{"formula": "h-BN", "sg": "P6_3/mmc", "case": "Be replacing B complexed with Si replacing B, at the measured lattice, charge +1, spin 1/2, about C1 symmetry, nucleus: B with 3 N at 1.43 to 1.45 Å, 1.45 Å from the atom with the most spin", "xc": "HSE06 hybrid DFT", "¹¹B nuclear quadrupole coupling eQV_zz/h [MHz]": 3.67, "quadrupole asymmetry parameter": 0.16, "local spin population from Voronoi analysis [electrons]": -0.018, "PAW-sphere s spin population of the atom [electrons]": -0.005, "atomic p spin population ρp (PAW sphere) [electrons]": -0.022}